DFT results

HfTaCSb [P-6m2] was studied in PBEsol, where its ΔH_f equals -0.6 eV atom⁻¹.

Within HSE06, LaRhGe [P4/nmm] is found to have a ΔH_f of -1.1 eV atom⁻¹.

MgCu2GeTe3Se [Cm] was studied in PBEsol, where its ΔH_f equals -0.3 eV atom⁻¹.

Within PBEsol, NaGaSTe [Cc] is found to have a ΔH_f of -0.8 eV atom⁻¹.

Within SevenNet-l3i5 (machine-learned potential), Nb2CuC [P63/mmc] is found to have a ΔH_f of -0.2 eV atom⁻¹.

Within SevenNet-l3i5 (machine-learned potential), V4GaSn [P4/mmm] is found to have a ΔH_f of -0.1 eV atom⁻¹.

Within SevenNet-0 (machine-learned potential), CaAlGa3O7 [P1] is found to have a ΔH_f of -2.4 eV atom⁻¹.

Within PET-OMat-S (machine-learned potential), CaZn3Ge [I4mm] is found to have a ΔH_f of -0.3 eV atom⁻¹.

V2Se3 [R-3c] was studied in PBEsol (remark: not the ground state; doubtful), where its ΔH_f equals -0.7 eV atom⁻¹.

LiNbOsSn [F-43m] was studied in r²SCAN, where its ΔH_f equals -0.4 eV atom⁻¹.

Within r²SCAN, HfCoZn [Cmcm] is found to have a ΔH_f of -0.3 eV atom⁻¹.

TlCu2InCl6 [R-3] was studied in PBEsol, where its ΔH_f equals -0.8 eV atom⁻¹.

LaSeF [P63/mmc] was studied in PBEsol, where its ΔH_f equals -3.0 eV atom⁻¹.

Cd5HgSe6 [P31m] was studied in PBEsol, where its ΔH_f equals -0.5 eV atom⁻¹.

ordered Sn0.875Si0.125 [P-43m] was studied in PBEsol, where its ΔH_f equals 0.1 eV atom⁻¹.

Within OFR2, ordered Mg0.5Zn0.5S0.25Te0.75 [Pm] (remark: doubtful: it includes the strain energy of another functional's geometry) is found to have a ΔH_f of -0.7 eV atom⁻¹.